With r²SCAN+rVV10, we obtain for MgO(111) (hydroxylated, initial bridging OH: 13.1 nm⁻², OH replaced by Cl: 9.8 nm⁻²) (surface area of 0.92 nm² per cell) (remark: a rebuilt layer, which a real surface needn't reach; from a provisional projection; this coverage is unstable against its neighbours, or a lower structure was missed) a mean Cl-Mg ICOHP (added Cl bonded to 4 Mg, with at least one of those over 0.6 Å above it) of -0.91 eV and a mean Cl-Mg bond order ICOBI (added Cl bonded to 4 Mg, with at least one of those over 0.6 Å above it) of 0.11.